DFT results

PBEsol predicts that rhombohedral ordered In0.5Ga0.5As (space group R-3m) has a N(E) within ~0.4 eV of EF of 0.539 states/eV per atom and a relative energy vs. P4/mmm ordering of -31.64 meV/atom. PBEsol gives trigonal TiReS4 (space group P-3m1) a N(E) within ~0.4 eV of EF of 0.623 states/eV per atom and a largest atomic spin magnetic moment of 0.000 Bohr magnetons. GAM predicts that Ca3TiAl2O9 (space group P-3m1) has a N(E) within ~0.4 eV of EF of 0.493 states/eV per atom. SOGGA predicts that monoclinic Mg2CrN3 (space group C2/c) has a N(E) within ~0.4 eV of EF of 0.305 states/eV per atom, a spin polarization around the Fermi energy of 91.87 % and a largest atomic spin magnetic moment of 1.081 Bohr magnetons. HSE06 predicts that trigonal ordered SnReSe2.5Te1.5 (space group P3m1) has a N(E) within ~0.4 eV of EF of 0.336 states/eV per atom. HISS gives tetragonal Fe2ZnGa (space group I4/mmm) a N(E) within ~0.4 eV of EF of 0.247 states/eV per atom and a largest atomic spin magnetic moment of 2.997 Bohr magnetons. r2SCAN-L gives tetragonal PbPr2Sc2O7 (space group I4/mmm) a N(E) within ~0.4 eV of EF of 0.660 states/eV per atom, a spin polarization around the Fermi energy of 99.91 % and a largest atomic spin magnetic moment of 1.850 Bohr magnetons. PBEsol gives InCuO (space group Cmme) (at 2.5 GPa) (remark: doubtful: it relaxed to a cell whose proportions differ from the given one's by over 8%) a N(E) within ~0.4 eV of EF of 0.201 states/eV per atom. r2SCAN gives trigonal PbGe14Si (space group P3m1) a N(E) within ~0.4 eV of EF of 0.092 states/eV per atom. PBEsol predicts that monoclinic Nb2CrMn3Ir6 (space group C2/m) (remark: doubtful) has a N(E) within ~0.4 eV of EF of 0.738 states/eV per atom, a spin polarization around the Fermi energy of -25.16 % and a largest atomic spin magnetic moment of 2.212 Bohr magnetons. r2SCAN+D3(BJ) predicts that monoclinic InSbSe4 (space group P2/m) has a N(E) within ~0.4 eV of EF of 0.505 states/eV per atom. HLE17 gives tetragonal ordered HfIrCoIn0.5Ga0.5 (space group P-4m2) (33% unlike-species pairs, P-4m2 ordering) a N(E) within ~0.4 eV of EF of 0.564 states/eV per atom.